| formula | space group | system | method | remark | result |
|---|---|---|---|---|---|
| MoSiGe | No. 153 | - | rSCAN | - | median energy of the optical transitions 2.617 eV; energy of mixing from MoSi2 and MoGe2 in the P6222 structure 30.61 meV/atom |
| Pt2NiCu3 | C2/m | (100) surface, 11.7 Å film | r2SCAN | - | work function 4.81 eV |
| rock-salt cerium antimonide | - | (110) facet, 6.6 Å film | PBEsol | - | surface energy 1.17 J/m² |
| RbSb2Se4 | No. 2 | (110) facet, 10.6 Å film | HSE06 | - | electron affinity 2.95 eV |
| Mg2Au3Bi | P4/mmm | (110) surface, 9.4 Å film | r2SCAN | doubtful | density of states within about 0.2 eV of the Fermi level 0.280 states/eV per atom |
| Hf3Te2 | I4/mmm | - | r2SCAN | - | density of states within about 0.4 eV of the Fermi level 0.501 states/eV per atom |
| RbCO2 | No. 55 | V_{C}[0] center, 32-atom cell | HSE06 | - | largest shift of a host atom 1.201 Å |
| V3Al2C | No. 213 | Cd_{Al} center, 1 in 8 | PET-MAD-S 1.6 (machine-learned potential) | - | substitution energy 1.53 eV |
| rock-salt chromium nitride | No. 225 | Al_{Cr} center, 12.5% Al | HLE17 | not the ground state | density of states within about 0.4 eV of the Fermi level 0.180 states/eV per atom; spin polarisation near the Fermi level 88.17 %; net spin moment of the cell 20.99 μB; largest spin moment on one atom 3.064 μB |
| Y3ScIr4 | P4/mmm | (110) surface, 9.3 Å film | HSE06 | - | work function 3.76 eV |
| Sc2RuIr | No. 225 | (110) facet, 6.7 Å film | r2SCAN | - | mean distance to the nearest neighbour 2.726 Å; distance between the film's outermost nuclei 4.546 Å; shortest distance between two atoms 2.673 Å |
| Ti3Ir2Sn3 | No. 189 | Sc_{Ti} center, 1 in 9 | LDA | doubtful: it includes the strain energy of another functional's geometry | substitution energy -0.47 eV |
| RbIn4I5 | - | (100) thin film, about 11 Å thick ({310} on the underlying cubic axes) | r2SCAN | - | computed band gap 2.31 eV |
| Ta3V2C5 | C2/m | (100) surface, 4.4 Å film | HSE06 | - | density of states within about 0.2 eV of the Fermi level 0.339 states/eV per atom |
| NbSi7C8 | P-4m2 | - | HSE06 | - | density of states within about 0.4 eV of the Fermi level 0.221 states/eV per atom |
| YTi2Co2 | No. 139 | Fe_{Co} center, 1 in 10 | HSE06 | - | substitution energy 1.31 eV |
| Nb2TiMoC4 | No. 119 | - | PET-MAD-S 1.6 (machine-learned potential) | - | volume 10.8 Å³ per atom |
| CeNiSi4 | Cmcm | - | PET-OMat-S (machine-learned potential) | - | elastic Debye temperature 384.8 K |
| ScBiO3 | P21/c | (001) surface, 11.3 Å film | r2SCAN | - | computed band gap 3.37 eV |
| Ba2Y2Bi2S | I4/mmm | (100) surface, 7.7 Å film | rev-vdW-DF2 | - | work function 2.94 eV |
| CaPdAuAg | No. 119 | Cd_{Au} center, 1 in 8 | r2SCAN | - | substitution energy 0.60 eV |
| SrMoWS6 | No. 5 | - | PBEsol | doubtful | hole mass (harmonic mean over directions) 1.093 m_e |
| WMo2Ru3 | No. 187 | (11-20) facet, 6.9 Å film | LDA | - | density of states within about 0.2 eV of the Fermi level 1.171 states/eV per atom |
| Ta2RuSi2 | No. 12 | (100) facet, 8.6 Å film | HSE06 | - | computed band gap 0.00 eV |